Calculated properties

Calculations on the Mo-P complex formed by replacing two Cu atoms with one Mo and one P in Cu [Fm-3m, cubic] (4.46 Å pair in a 108-site cell, parent sites 4.37 Å apart, 2 host atoms common to both first shells) with DFT (r2SCAN) (remark: this method missed its lab check on indium's pairs in Cu and Ag) yield a binding energy (positive for attraction) of 0.074 eV.